Formula & Theory & Remark & Stretched Ti-C bond length in the TS geometry (bond breaking) [Å] & C-H bond length in the transition state (forming bond) [Å] & TS imaginary mode frequency with a frozen slab (absolute value) [cm^-1] & net QTAIM charge on the adsorbate in the transition state [e] & ZPE difference between transition state and initial state [eV] \\
\hline
reaction Ti(CH3)* + H* → Ti* + CH4* on Si/Ti-terminated C54-TiSi2(131) (axes a < b < c) & rev-vdW-DF2 & the saddle is only one stage's, and another may be higher; DFT didn't follow the whole path & 2.11 & 1.58 & 1031 & 0.65 & -0.02 \\